Simulation summary

1. In5Ga2P6As (Cm): DFT-r2SCAN ΔH_f -0.40 eV/atom
2. Sc₄HfPd₅ (#123): vdW-DF (remark: doubtful: it includes the strain energy of another functional's geometry) ΔH_f -0.86 eV/atom
3. CoNiSi₄ (#59): DFT (LDA) (remark: doubtful: it includes the strain energy of another functional's geometry) ΔH_f -0.49 eV/atom
4. HfSnPtS6 (P312): r2SCAN+rVV10 ΔH_f -0.93 eV/atom